KYHf2O6 in Fm-3m; DFT (PBE) (remark: doubtful); hole mass (harmonic mean over directions): 1.327 m_e
Mg3Cd3S4Se2 in Cm, monoclinic, shear strain of +1.12% between the [010] and [001] directions; AM05; computed band gap: 0.6 eV
reidite-type HfSiO4; DFT (PBE); formation energy: -3.1 eV per atom [measured: HfSiO4 (hafnon (zircon structure), I41/amd): formation enthalpy = -2050.6 kJ/mol, or -3.5422 eV/atom (298 K, drop solution calorimetry)]
MnPO4 in Cmcm, orthorhombic, biaxially strained by -1% in the (001) plane; DFT (PBE); volume: 11 Å³ per atom